First-principles data

| Crystal | System | Method | Remark | Result |
|---|---|---|---|---|
| bare Ta(110) | Hf atom (in Cl3Hf; bonded to 3 Cl, and to 3 Ta of the surface) of the adsorbed product of the step HfCl4 → HfCl3* + Cl*, coverage 0.81 per nm² | PBEsol ΔSCF on r2SCAN+rVV10 geometries | not checked against measurements; the product may have lower forms; less sure for a transition metal in a compound | core-level Hf 4f7/2 binding-energy shift (relative to Hf bonded to 4 Cl in gaseous HfCl4, after adding the adsorbate-free surface's work function) -4.03 eV |
| GaN | B–As complex (B<sub>Ga</sub>–As<sub>N</sub>), charge +2, C1 symmetry, local vibrational mode: the 7th highest of 8, in a phonon gap | r²SCAN | its lab check passed, but had no case like this | harmonic wavenumber 390 cm-1; harmonic wavenumber (¹⁰B in place of ¹¹B at the defect's B) 393 cm-1 |
| indium gallium oxide (amorphous, 1 In per 5 Ga) | O atom (neighbours Ga at 1.85 Å (which has 3 O), Ga at 1.92 Å (4 O), Ga at 2.05 Å (5 O); 2.36 Å from the defect) at an O vacancy holding one H (charge +1; as H on metal; the missing O was bonded to 3 Ga; nearest metals Ga at 1.7 Å, Ga at 2.1 Å, Ga at 2.2 Å, Ga at 3.4 Å and Ga at 3.6 Å) | HSE06 on r2SCAN geometries | such values missed their lab check; a learned potential made the glass; the structure isn't a minimum in HSE06 | quadrupole coupling C_Q of ¹⁷O 6.82 MHz; field-gradient asymmetry η 0.73 |
| adsorbate-free Cu (111) facet | Cl atom (in Cl4W; bonded to W, and to Cu of the surface; one of 3 alike) of the adsorbed product of the step WCl5 → WCl4* + Cl*, θ = 1.14 nm⁻² | r2SCAN ΔSCF on r2SCAN+rVV10 geometries | not checked against measurements; may be in another magnetic state; the product may have lower forms | core-level Cl 2p3/2 binding-energy shift (relative to Cl bonded to H in gaseous HCl, after adding the adsorbate-free surface's work function) -4.44 eV; initial-state part of the Cl 2p3/2 shift (relative to Cl bonded to H in gaseous HCl, after adding the adsorbate-free surface's work function) 0.42 eV; final-state (screening) part of the Cl 2p3/2 shift (relative to Cl bonded to H in gaseous HCl, after adding the adsorbate-free surface's work function) -4.86 eV |